Simulation summary

Compound & Case & Method & Remark & Result \\
\hline
amorphous phase of InGaZnO4 (270 K/ps quench) & In atom (neighbours O at 2.06, 2.09 and 2.19 Å; nearest metal In at 3.02 Å; 2.47 Å from the defect) with the most spin in its sphere at an O vacancy holding one H (charge 0; as H on metal; the missing O was bonded to 2 In and 2 Zn; nearest metals Zn at 1.9 Å, In at 2.0 Å, In at 2.5 Å, Zn at 2.8 Å and In at 3.5 Å) & LAK on r2SCAN geometries & not checked against measurements; a learned potential made the glass; the isotropic part lacks core polarization; this form is never the stable one in HSE06 & a_iso(¹¹⁵In) 4651 MHz; A_min(¹¹⁵In) (hyperfine principal value of smallest magnitude) 4540 MHz; middle eigenvalue of the In-115 hyperfine matrix (ordered by magnitude) 4542 MHz; ¹¹⁵In A-tensor principal value (largest by absolute value) 4870 MHz \\
(0001) face of ruthenium with 25% of its hcp hollows filled by oxygen in a 2×2 superstructure & F atom (in C4F5; bonded to C, and to Ru of the surface) of reacted hexafluorobutadiene (split into F (on Ru) and C4F5 (on O and Ru)), coverage 0.99 per nm² & PBEsol ΔSCF on r2SCAN+rVV10 geometries & not checked against measurements; other products may be lower & core-level shift (CLS) of F 1s, after addition of the surface's pre-adsorption work function, with respect to F bonded to C and 1.31 Å from its heavy neighbour in the free C4F6 molecule -4.00 eV \\